DFT results

AMSET without the carriers' screening of phonons (r²SCAN's bands fitted to HSE06's, with spin-orbit coupling) predicts that cubic barium tin oxide has a mobility of holes at 900 K by AMSET of 1 cm²/(V s), a peak power factor with holes at 900 K by AMSET of 6.1 μW/(cm K²), a Seebeck coefficient with 10¹⁹ holes per cm³ at 900 K by AMSET of 646 μV/K, a peak figure of merit with holes at 900 K for an assumed lattice of 0.48, a mobility of holes at 900 K by AMSET along the second-best axis of 1 cm²/(V s) and a rate at which polar phonons scatter holes in the pure crystal at 900 K of 1187.6 per ps.

r²SCAN, with independent particles gives TaW₂GeSi₅ [C2, no. 5] a film's extinction coefficient k at 365 nm of 2.43 and a film's refractive index n at 365 nm of 4.02.

r²SCAN predicts that stannite CuZn₂GaSe₄ has a density of 5.41 g/cm³, an energy above competing phases of 4 meV/atom and a cohesive energy of 3.18 eV/atom.

r²SCAN+U gives MnTiGeO5 [P-1] (remark: without LO-TO splitting) a top optical phonon of 839 cm-1.

DD-r²SCANH predicts that lithium hydride [P6₃/mmc, no. 194] has an excess of the least direct gap over the band gap by DD-r2SCANH of 1.41 eV.

Boltzmann equation in r²SCAN+rVV10 gives disilicon tritelluride [P6₁22, no. 178] (remark: relaxed again to an a axis 8% shorter than its try's) a mean width of the phonons, as a share of their frequency, at 300 K by the Boltzmann equation in r2SCAN of 1.37 %.

linear response in r²SCAN gives Sc₂Rh₆B [Fm3̄m, no. 225] an electron-phonon coupling λ of 0.28.

HSE06+D3 predicts that SrBi₂O₄ [C2/m, no. 12] has a theoretical least direct gap of 3.83 eV, a density of 7.86 g/cm³ and an energy above competing phases of -21 meV/atom. As measured, SrBi2O4 (C2/m) has a density of 7.392 g/cm³ (from XRD lattice parameters).

PBEsol, for one domain at 0 K gives KBa₄Be₄V₂O₆(BO₃)₄ICl₂ [P4₂nm, no. 102] a size of the longitudinal piezoelectric coefficient d along c of 11.5 pC/N.

Boltzmann equation in the hybrid HSE06 predicts that ZnCo₃S₄ [I4̄2m, no. 121] (temperature: 300) (remark: without scattering by spins) has a mean lattice thermal conductivity at 300 K by the Boltzmann equation in HSE06 of 48.22 W/(m K), a lattice thermal conductivity in its worst direction at 300 K by the Boltzmann equation in HSE06 of 47.15 W/(m K) and a ratio of the best direction's lattice thermal conductivity to the worst's at 300 K by the Boltzmann equation in HSE06 of 1.03.

HSE06 gives Na₅VS₄ [Pbca, no. 61] a volume of 24.5 Å³/atom.

r²SCAN+rVV10 predicts that Ag₂Au₂Sn [R3̄m, no. 166] has a density of 12.97 g/cm³, a cohesive energy of 3.42 eV/atom and a states at Fermi level of 0.295 per eV per atom.